Within DFT-PBEsol, CdSnSiO$_{5}$ in C2/c, No. 15 (uniaxial strain ε = -2.4% along [001]) is found to have a lowest optical phonon at the zone centre (negative if imaginary) of 10.15 cm⁻¹, a mean electronic relative permittivity of 3.863 and a long-wavelength refractive index (mean over directions) of 1.966.

Within HSE12s, TaOs$_{2}$In in Fm-3m, No. 225 is found to have a lowest optical phonon at the zone centre (negative if imaginary) of 144.3 cm⁻¹.

Within DFT-r2SCAN, Sc$_{3}$Cu$_{2}$Zn in P4/mmm, No. 123 is found to have a lowest optical phonon at the zone centre (negative if imaginary) of 104.1 cm⁻¹.

Within r²SCAN+D3(BJ), CoAsO$_{4}$ in C2/m, No. 12 (+2.4% equibiaxial strain in (100), other strain components zero) is found to have a lowest optical phonon at the zone centre (negative if imaginary) of 225.1 cm⁻¹.

Within MACE-MPA-0 (machine-learned potential), CdZn$_{3}$O$_{4}$ in P-4m2, No. 115 (uniaxial strain ε = +1% along [001]) is found to have a lowest optical phonon at the zone centre (negative if imaginary) of 65.92 cm⁻¹.

Ba2LaNbO6 in C2/m (-1% uniaxial strain along [100]) was studied in DFT-r2SCAN, where its lowest optical phonon at the zone centre (negative if imaginary) equals 64.60 cm⁻¹.

Within DFT-PBEsol, NbIr$_{5}$Al$_{4}$ in P4/mmm, No. 123 is found to have a lowest optical phonon at the zone centre (negative if imaginary) of 63.19 cm⁻¹, a resistivity from phonons at 300 K (in the basal plane) of 4.806 μΩ cm, a resistivity from phonons at 300 K (along c) of 5.112 μΩ cm, an electron-phonon coupling constant λ of 0.227 and an electrons' mean free path at 300 K of 46.19 nm.

Ga$_{4}$As$_{2}$BiP in I-4, No. 82 (+1.6% equibiaxial strain in (110), other strain components zero) was studied in DFT-PBEsol, where its lowest optical phonon at the zone centre (negative if imaginary) equals 60.70 cm⁻¹.

Within DFT-PBEsol, Ta$_{2}$CrIr in P4/mmm, No. 123 (-1.2% biaxial strain parallel to (001)) is found to have a lowest optical phonon at the zone centre (negative if imaginary) of 110.2 cm⁻¹.

VB2 in R-3m (-1.6% uniaxial strain along [0001]) was studied in DFT-r2SCAN, where its lowest optical phonon at the zone centre (negative if imaginary) equals 295.4 cm⁻¹.

Within DFT-r2SCAN, Sr$_{2}$ThAg$_{2}$S$_{5}$ in C2/m, No. 12 is found to have a lowest optical phonon at the zone centre (negative if imaginary) of 34.86 cm⁻¹.

Within SevenNet-0 (machine-learned potential), B$_{3}$GaN$_{4}$ in P3m1, No. 156 is found to have a lowest optical phonon at the zone centre (negative if imaginary) of 145.6 cm⁻¹.